DFT results

Calculations on P substituting for Se in a sheet of HfZr2Se6 (1 in 24) with r2SCAN+rVV10 yield a work function of 6.1 eV.
Calculations on the point defect N_As in Ga3AsSb2 in No. 156 (1 out of 4) with DFT (PBE) yield a density of states within about 0.4 eV of the Fermi level of 0.137 states/eV per atom.
With DFT (PBE), we obtain for a (100)-oriented MgSiO3 surface in No. 12 (slab thickness = 18.8 Å) an ionization potential of 7.7 eV.
Calculations on the (001) surface of gamma-SnF2 in P41212 (8.2 Å film) with HSE06 hybrid DFT yield a calculated band gap of 4.6 eV.
Calculations on the point defect Vac_Zn^{×} in smithsonite (ZnCO3) in No. 167 (40-atom host supercell, chemical potentials taken from the elemental phases) with PBEsol+D3(BJ) (remark: doubtful: it includes the strain energy of another functional's geometry) yield a formation energy of 6.0 eV.
With DFT (PBEsol), we obtain for MgZnSc3AlO8 in R3m a density of 3.997 g/cm³, a mean distance to the nearest neighbour of 1.985 Å, a lattice constant a of 6.108 Å, a lattice constant c of 14.64 Å, a mean distance from Al to its 6 nearest neighbours of 1.969 Å and a mean distance from Sc to its 6 nearest neighbours of 2.091 Å.
With PBE+D3(BJ), we obtain for a two-dimensional structure of ordered W0.5Mo0.5S2 in No. 51 (layer count 3) an ionization potential of 5.2 eV.
With DFT-LDA, we obtain for the point defect S_P in Y2PCl3 in No. 123 (1 out of 4) a density of states within about 0.4 eV of the Fermi level of 0.148 states/eV per atom.
Calculations on a two-dimensional structure of WTeSe in No. 6 (thickness 1 layer) with PBE+D3(BJ) (remark: doubtful) yield an electron affinity of 4.6 eV.
With r2SCAN meta-GGA, we obtain for a two-dimensional structure of NbWTe3Se a work function of 5.1 eV.
Calculations on a (100)-oriented MgAg3 surface in No. 139 (slab thickness = 6.1 Å) with PET-OMAD-S (machine-learned potential) yield a surface energy of 1.1 J/m2.
Calculations on a (100)-oriented Li2MgZrO4 surface in No. 119 (slab thickness = 4.2 Å) with MACE-MPA-0 (machine-learned potential) yield a surface energy of 0.7 J/m2.
Calculations on VNi3Te8 in C2/m with rVV10 yield a lattice constant a of 13.28 Å, a lattice constant b of 3.875 Å, a lattice constant c of 13.23 Å, a density of 6.890 g/cm³, a mean distance to the nearest neighbour of 2.633 Å and a β of the conventional cell of 118.0 °.
Calculations on the (100) surface of orthorhombic OsB2 in Pmmn (4.3 Å film) with DFT (PBE) yield a work function of 5.0 eV.
With PET-OMat-S (machine-learned potential), we obtain for MgZn4S5 in R3m (remark: without LO-TO splitting) a highest zone-center phonon of 384 cm-1.
With r2SCAN meta-GGA, we obtain for a (100)-oriented TiO2-B surface (slab thickness = 11.6 Å) (remark: doubtful: the cell's symmetry or starting geometry may have kept it from a lower structure) an ionization potential of 6.3 eV. As measured, TiO2 (phase not stated) has an ionisation energy of 7.3 eV.